First-principles data

According to DD-PBE0 on HSE06 geometries, a substitutional Sc impurity at the In site in bixbyite In2O3 [Ia-3] (charge +1, spin 1/2, on the In site with 6 O at a mean 2.19 Å, about C1 symmetry, nucleus: In with 6 O at 2.12 to 2.21 Å, 2.21 Å from the atom with the most spin) has an e²Qq/h of ¹¹⁵In of -102 MHz and a spin density integrated over the atom's Voronoi cell of -0.009 electrons. According to r2SCAN + one-dimensional multiphonon theory with HSE06 coupling, Cu at a substitutional site in diamond (C) (net magnetization 2 μB (q = -1), 1 μB (q = -2)) (remark: the carrier changes its orbital on the way; from an extrapolated curve; other routes probably dominate; such values missed their lab check badly, and real capture can be far faster) has a direct MPE electron capture cross section at 300 K (initial charge -1) of 7.7e-24 cm². At the r2SCAN+rVV10 level, (Y, Sb) co-doped anatase TiO2 (1 Y_Ti + 1 Sb_Ti in 8 f.u.) (energetically preferred among sampled configurations, mechanically free, P1 structure, axes a ≤ b of the anatase parent cell) (remark: not checked against measurements) shows a lattice constant a of 3.785 Å, a unit cell parameter b of 3.840 Å, a cell parameter along the c axis of 10.113 Å, a V_cell/Z of 36.76 Å3 and a maximum deviation from 90° of the angles between lattice vectors of 0.5 °. At the ωB97X-D3(BJ) level, the transition state of the gas-phase reaction Hf(N(CH3)2)3Cp + Si(NH2)4 → Hf(NHSi(NH2)3)(N(CH3)2)2Cp + HN(CH3)2 (singlet path; second reactant: a molecular model of an amino group; surface modeled: silicon nitride) (remark: another of the model's groups binds in the highest saddle, which may lie too low) shows a Mayer bond index of the additional Hf–H bond joining the two reactants of 0.12 and a Hirshfeld fragment charge (first reactant) of -0.14 e. At the transition-state theory on r2SCAN-D4//PBE0-D3(BJ) level, the gas-phase reaction Hf(NEtMe)4 + HF → HfF(NEtMe)3 + HNEtMe (remark: not checked against measurements; the reactants first form a complex; a lower saddle may have been missed; the barrier from the reactants' complex may be much higher) shows a base-10 logarithm of the per-molecule reaction rate in s⁻¹ at 400 °C and p(co-reactant) = 100 Pa of 6.4. According to RPBE-D3//r2SCAN+rVV10, Hf(NMe2)4 adsorbed on hydroxylated monoclinic HfO2(001), with 7.6 bridging OH per nm² (adsorbed without dissociation, 0.95/nm²) (remark: not checked against measurements; at best metastable, as a reacted form is lower in r2SCAN+rVV10) has an energy of adsorption, negative when adsorption is favorable of -1.65 eV. At the rev-vdW-DF2//r2SCAN+rVV10 level, the etch step (*NH)(*O)SiF2 + H2O(g) → (*NH)SiF2(OH) + *OH (H2O breaking the Si-O back bond; once the site has reacted with 1 HF) on non-crystalline Si2N2O with functional groups at areal densities of 1.7 nm⁻² (NH2), 3.4 nm⁻² (OH) and 3.4 nm⁻² (NH) (at the Si that starts bonded to F at 1.58, F at 1.60, O at 1.62 and N at 1.68 Å, whose 1.62 Å bond breaks, 1.18 nm² cell) (remark: r2SCAN+rVV10 missed its lab check on barriers; a higher saddle may lie on the way; its edge-sharing tetrahedra may be unusually reactive; one patch of a glass that a learned potential made; one site of one small amorphous model; the surface is metastable, as it has a lower form) shows an activation energy from the adsorbed state of 1.52 eV, a ΔE‡ measured from the separated reactants of 1.05 eV and a reverse barrier of 0.97 eV. At the r2SCAN level, interstitial N in wurtzite ZnO [P63mc] (in its lowest form at each charge) (remark: not checked against measurements) shows a minimum principal component of the elastic dipole tensor for q = 0 (positive = expansive) of 9.6 eV, a P_2 (q = 0), elastic dipole tensor eigenvalue with P_1 ≤ P_2 ≤ P_3 (positive for expansion) of 9.9 eV and a largest principal value of the elastic dipole tensor in charge state 0 (positive for lattice expansion) of 12.7 eV.